optB86b-vdW gives InGaAl4P2Sb4 in #8 (remark: doubtful: it includes the strain energy of another functional's geometry) a ΔEf of -0.23 eV per atom.

SevenNet-l3i5 (machine-learned potential) gives Mg3Au2Ag in #123 a ΔEf of -0.49 eV per atom.

DFT-HSE06 predicts that Cd3Zn3SeTe5 in P3m1 has a ΔEf of -0.60 eV per atom.

vdW-DF2 predicts that ordered Ba2Zn0.5Cd0.5As2 in #8 (remark: doubtful: this method may have relaxed the cell to another structure than the given one) has a ΔEf of -1.01 eV per atom.

DFT-PBEsol gives NiLi7 in Fm-3m a ΔEf of 0.10 eV per atom.

DFT-HSE06 predicts that WRuCoNi in Pmmm (remark: doubtful) has a ΔEf of 0.02 eV per atom.

DFT-r2SCAN gives tetragonal BiOBr a ΔEf of -1.32 eV per atom. In experiments on it, the formation enthalpy is -297 kJ/mol.

DFT-r2SCAN predicts that Na2HgSe2 in #139 has a ΔEf of -0.88 eV per atom.

MACE-MPA-0+D3(BJ) (machine-learned potential) predicts that ordered Ga2Se0.5S2.5 in #8 has a ΔEf of -0.69 eV per atom.

DFT-HSE06 predicts that RuCuP in #216 has a ΔEf of -0.30 eV per atom.

optB88-vdW gives TiNbGe in Pmmn (remark: doubtful: it includes the strain energy of another functional's geometry) a ΔEf of -0.41 eV per atom.

PET-MAD-S 1.6 (machine-learned potential) gives ScYPt2 in #123 a ΔEf of -1.30 eV per atom.

DFT (LDA) predicts that CaMgSn2O6 in #146 (remark: doubtful: it includes the strain energy of another functional's geometry) has a ΔEf of -2.56 eV per atom.

PET-OMat-S (machine-learned potential) gives KCaI2Br in #1 a ΔEf of -1.82 eV per atom.

SevenNet-l3i5 (machine-learned potential) predicts that HfZr2Al in #123 has a ΔEf of -0.28 eV per atom.

PET-OMat-S (machine-learned potential) predicts that MgCd5S4Se2 in #8 has a ΔEf of -0.75 eV per atom.

DFT-PBEsol gives HfMoCN in #157 a ΔEf of -0.60 eV per atom.

PET-OMat-S+D3(BJ) (machine-learned potential) predicts that BeZn3Se4 in I-42m has a ΔEf of -0.68 eV per atom.

DFT-r2SCAN gives Hf2N2S in #194 a ΔEf of -2.08 eV per atom.

SCAN gives ordered Mg0.25Cd0.75S0.5Te0.5 in #156 (remark: doubtful: it includes the strain energy of another functional's geometry) a ΔEf of -0.73 eV per atom.

DFT-HSE06 predicts that MoCu in #59 (remark: doubtful: it includes the strain energy of another functional's geometry) has a ΔEf of 0.32 eV per atom.

DFT-r2SCAN predicts that MgAg2PbS4 in #111 has a ΔEf of -0.53 eV per atom.

rev-vdW-DF2 predicts that Cd5ZnSe2S2Te2 in #8 has a ΔEf of -0.56 eV per atom.

SevenNet-l3i5 (machine-learned potential) gives RuIrGe2 in #26 a ΔEf of -0.31 eV per atom.

DFT (LDA) predicts that LiHfIrSn in #216 has a ΔEf of -0.79 eV per atom.

DFT-PBEsol predicts that HfZnIn in #194 has a ΔEf of -0.19 eV per atom.

DFT-PBEsol gives SrCo2Sn2 in I4/mmm a ΔEf of -0.21 eV per atom.

DFT-PBEsol gives Nb6RuIr in #200 a ΔEf of -0.33 eV per atom.

SCAN+rVV10 predicts that Mn2InGa in P4/mmm (remark: doubtful) has a ΔEf of -0.06 eV per atom.

DFT-PBEsol gives Cu2As in #71 a ΔEf of 0.06 eV per atom.

DFT (LDA) predicts that ordered LaZnAs0.75P0.25 in #44 (remark: doubtful: it includes the strain energy of another functional's geometry) has a ΔEf of -0.87 eV per atom.

PET-OMat-S+D3(BJ) (machine-learned potential) gives Bi4TeSe5 in Cm a ΔEf of -0.37 eV per atom.